Calculated properties

crystal	symmetry	case	theory	remark	result
calcium chromium zirconium oxide Ca2CrZrO6	P21/c	-	r2SCAN with spin–orbit coupling	-	magnetocrystalline anisotropy energy per unit volume 0.13 MJ/m³; E_MAE 0.096 meV per magnetic atom
scandium chromium antimonide Sc6CrSb2	P-62m	-	r2SCAN with spin–orbit coupling	-	Cr orbital moment for magnetization along the c axis -0.013 Bohr magnetons; Sb orbital moment for magnetization along the c axis 0.002 Bohr magnetons; mL(Cr) with spins along the a direction -0.013 Bohr magnetons; mL(Sb) with spins along the a direction 0.002 Bohr magnetons
BiSbTe3	R3m	-	HSE06 with spin–orbit coupling	-	undoped a-axis Seebeck coefficient at 300 K -7 μV K⁻¹; undoped a-axis Seebeck coefficient at 900 K -6 μV K⁻¹
BiTeSe3	P21/m	-	r2SCAN with spin–orbit coupling	The undoped crystal's own electrons and holes change the coefficient by 10 μV/K or more up to 10²¹ per cm³ at 300 K, up to 10²¹ at 600 K and up to 10²¹ at 900 K, and the second set's often at heavier doping and lower temperature too. Those values, of which some even have their sign reversed, hang on the overlap, and on giving electrons and holes the same relaxation time. r2SCAN can close a real gap. HSE06 gives these bands no gap	zero-doping Seebeck coefficient at 300 K in the third most conductive principal direction -8 μV K⁻¹
SrNiIrSn2	I-4m2	-	r²SCAN	-	electric field gradient Vzz at Ir -8.76 ×10²¹ V/m²; quadrupole asymmetry parameter for iridium 0.00; abs(CQ) for Ir 173 MHz; frequency of the uppermost Ir NQR line 86.5 MHz
Sc-Cr-Rh-Ga compound ScCrRh4Ga2	P4/mmm	-	r2SCAN with spin–orbit coupling	-	mL(Cr) with spins along the a direction 0.015 Bohr magnetons; Cr orbital moment for magnetization along the c axis 0.021 Bohr magnetons
calcium digermanide	P-3m1	-	r2SCAN with spin–orbit coupling	The undoped crystal's own electrons and holes change the coefficient by 10 μV/K or more up to 10²⁰ per cm³ at 300 K, up to 10²⁰ at 600 K and up to 10²⁰ at 900 K, and the second set's often at heavier doping and lower temperature too. Those values, of which some even have their sign reversed, hang on the overlap, and on giving electrons and holes the same relaxation time. r2SCAN can close a real gap. HSE06 gives these bands no gap	c-axis Seebeck coefficient αc (undoped, T = 300 K) -25 μV K⁻¹; c-axis Seebeck coefficient αc (undoped, T = 600 K) -28 μV K⁻¹; c-axis Seebeck coefficient αc (undoped, T = 900 K) -13 μV K⁻¹
strontium silver antimonide SrAg4Sb2	R-3m	-	r2SCAN with spin–orbit coupling	The undoped crystal's own electrons and holes change the coefficient by 10 μV/K or more up to 10²¹ per cm³ at 300 K, up to 10²¹ at 600 K and up to 10²¹ at 900 K, and the second set's often at heavier doping and lower temperature too. Those values, of which some even have their sign reversed, hang on the overlap, and on giving electrons and holes the same relaxation time. r2SCAN can close a real gap. HSE06 gives these bands no gap	S (undoped, τ ∝ 1/DOS, 300 K) 2 μV K⁻¹
calcium rhodium iridium germanide CaRhIrGe2	I-4m2	-	r²SCAN	-	electric field gradient Vzz at Rh -0.29 ×10²¹ V/m²
barium palladium bismuth arsenide BaPd2BiAs	P21/m	-	r²SCAN	-	C44 22.6 GPa; C25 -4.2 GPa
palladium iridium oxide PdIrO4	I41md	193Ir Mössbauer spectrum	r²SCAN	-	Ir Mössbauer ΔEQ -3.34 mm/s; electric field gradient Vzz at Ir -20.3 ×10²¹ V/m²; quadrupole asymmetry parameter for iridium 0.64
NpIrAl4Si2	P4/mmm	-	r²SCAN	-	electric field gradient Vzz at Si -0.40 ×10²¹ V/m²
yttrium palladium oxide Y4Pd2O	I4/mmm	-	r²SCAN	-	plasma energy 2.09 eV; √⟨v_F²⟩ 3.00 ×10⁵ m/s; ρ0 × λ 39.2 ×10⁻¹⁶ Ω m²; ωp,min 1.11 eV; maximum Drude plasma frequency 2.43 eV; resistivity–mean free path product along the best axis 30.1 ×10⁻¹⁶ Ω m²
zinc gallium sulfide	P-42m	native Ga interstitial (Ga_i), optimal growth conditions for forming the defect	r2SCAN with HSE06 band edges	further charges may be stable	defect formation energy at mid-gap 1.16 eV
yttrium zirconium oxide Y2Zr8O19	P-4m2	holes	r2SCAN with spin–orbit coupling	The holes are so heavy that they may hop rather than move in bands, which the calculation assumes	thermopower S with 1e+18 carriers/cm³ at 600 K 744 μV K⁻¹; thermopower S with 1e+19 carriers/cm³ at 600 K 546 μV K⁻¹; thermopower S with 1e+20 carriers/cm³ at 600 K 347 μV K⁻¹; thermopower S with 1e+21 carriers/cm³ at 600 K 151 μV K⁻¹
cesium gold bromide Cs2AuBr7	I4/mmm	-	r2SCAN+rVV10	-	electric field gradient Vzz at Au 4.98 ×10²¹ V/m²; quadrupole asymmetry parameter for gold 0.00
Sr2FePtO6	C2/m	-	HSE	-	magnitude of the largest Fe magnetic moment within atomic spheres 4.09 Bohr magnetons; magnitude of the largest Pt magnetic moment within atomic spheres 0.41 Bohr magnetons; magnitude of the largest O magnetic moment within atomic spheres 0.18 Bohr magnetons
La2ZnRhO6	P21/c	neutral Rh vacancy, Rh-rich	r²SCAN	ends as Zn on Rh's site beside a vacancy of Zn	ΔM_net 3 Bohr magnetons
TeSe5	C2	-	HSE06 with spin–orbit coupling	-	S (undoped, τ ∝ 1/DOS, 600 K) -988 μV K⁻¹
θ-aluminum(III) oxide	-	vacancy–Si defect pair (VO–SiAl)	HSE	-	metastable (+/2+) charge transition level above the VBM 1.90 eV; metastable (+/2+) charge transition level below the CBM 4.67 eV; metastable (3-/2-) charge transition level above the VBM 6.21 eV; metastable (3-/2-) charge transition level below the CBM 0.37 eV
barium strontium tungsten oxide Ba2SrWO6	R-3	vanadium on the W site, optimal growth conditions for forming the defect	r2SCAN with HSE06 band edges	-	defect formation energy at mid-gap 1.35 eV
SrAl2O(BO3)2	R-3c	at T = 300 K	r²SCAN	-	phonon frequency below which 50% of the heat is carried for a grain size of 100 nm 90 cm^-1; phonon frequency below which 90% of the heat is carried for a grain size of 100 nm 304 cm^-1
Bi2MoO6	Pbca	-	r²SCAN	-	C12 2.5 GPa; C23 2.3 GPa
lead potassium sulfate	R-3m	vanadium on the Pb site	r2SCAN with HSE06 band edges	further charges may be stable	(2+/3+) charge transition level above the VBM 0.49 eV
Hf-Au-Zn compound HfAuZn	P-6m2	-	r²SCAN	-	electric field gradient Vzz at Hf -14.8 ×10²¹ V/m²; abs(CQ) for Hf 1209 MHz; frequency of the uppermost Hf NQR line 259 MHz; electric field gradient Vzz at Au 30.9 ×10²¹ V/m²; quadrupole asymmetry parameter for gold 0.00
gallium aluminum nitride Ga2AlN3	Imm2	-	r²SCAN	-	na 2.242; nb 2.241; index of refraction for c-polarized light 2.238
Ti-Zn-In compound Ti2ZnIn2	Cmmm	-	r²SCAN	With all its spins parallel, the crystal lies 7.0 meV per spin above this order in r2SCAN, which is far more than in the model. So its spins don't follow the model, and none of these values can be relied on	paramagnetic Curie temperature θp 260 K
Sr2BN2F	Pnma	electrons	r2SCAN with spin–orbit coupling	-	largest ratio of power factor to scattering time at 900 K with a thermopower of at least 100 μV/K in magnitude 28 ×10¹⁰ W/(m K² s)
Fe2CoRh6	Fmmm	-	r2SCAN with spin–orbit coupling	-	magnetocrystalline anisotropy energy per unit volume 0.28 MJ/m³; E_MAE 0.071 meV per magnetic atom
AgBiSeS	P63mc	-	r2SCAN+rVV10 and r2SCAN	-	polaron mass for electrons 0.20 m₀
Ti-W-Mn compound Ti5WMn6	Cmmm	-	r2SCAN with spin–orbit coupling	-	magnetocrystalline anisotropy energy per unit volume 0.16 MJ/m³; E_MAE 0.026 meV per magnetic atom; anisotropy field Ba 1.8 T
strontium magnesium tungstate	I4/m	W vacancy defect (VW)	HSE	-	(2+/3+) charge transition level above the VBM 1.21 eV